Calculated properties

PBEsol+DMFT at 600 K with a fixed double counting gives As2 Cr1 V1 (Pmn21) (double counting: fixed, kelvin: 600) a proportion of states on the magnetic ions at the poorer edge of the DMFT band gap, defined as 0 if the gap is absent or set by a broad band of 0.0 %.

PBEsol+DMFT at 600 K with a fixed double counting predicts that B6 Co12 La1 (R-3m) (double counting: fixed, kelvin: 600) has a proportion of states on the magnetic ions at the poorer edge of the DMFT band gap, defined as 0 if the gap is absent or set by a broad band of 0.0 %.